Calculated properties

r2SCAN gives the neutral Sb vacancy (3-fold site) in kagome metal KV3Sb5 (27 atoms/cell) a density of states within about 0.4 eV of the Fermi energy of 0.395 states/eV per atom. r2SCAN+SOC gives Lu on the Sc site (site 1 of 3) in Sc3Zr (No. 12) (on 1 of 24 sublattice sites) a density of states within about 0.4 eV of the Fermi energy of 1.492 states/eV per atom. HSE06 predicts that ZrMo3S6Te2 (No. 156) has a density of states within about 0.4 eV of the Fermi energy of 0.152 states/eV per atom. r2SCAN+SOC predicts that Ti on the Y site (14-fold site) in MgY4Rh5 (No. 123) (on 1 of 16 sublattice sites) has a density of states within about 0.4 eV of the Fermi energy of 0.418 states/eV per atom.